transition-state theory on optB88-vdW//r2SCAN+rVV10 gives the reaction RuEt(CO)2* + H2 → RuH(CO)2* + C2H6 on TiN(111), with a full layer of O in the places of the next N, and H on one O in three, carrying the product of O-H* + RuCpEt(CO)2 → O-RuEt(CO)2* + CpH (0.93 nm² periodic slab, gas held at 10 Pa) (remark: not checked against measurements; a higher saddle may lie on the way; the precursor's own reaction is doubtful) an Arrhenius parameter Ea for the rate constant from the adsorbed state at 250 °C of 1.35 eV, a log10 of the surface reaction rate constant relative to the adsorbed state, k in s⁻¹, T = 250 °C of -2.2, a log10(k_−1/s⁻¹) for the reverse step at 250 °C of 10.2 and a log10 of the reaction probability per surface collision at 250 °C of -14.8.